DFT results

| Crystal | Case | Theory | Remark | E_VBM − E_F [eV] | Height of the conduction-band minimum (CBM) above the Fermi energy [eV] |
|---|---|---|---|---|---|
| silicon (space group Fd-3m) substitutionally doped with aluminum to 7.7×10²⁰ atoms/cm³ (1.56 atomic percent) | periodic charge-neutral doping, pristine r2SCAN lattice constants, SOC not included | TASK on r²SCAN geometries | not checked against measurements | 0.272 | 1.223 |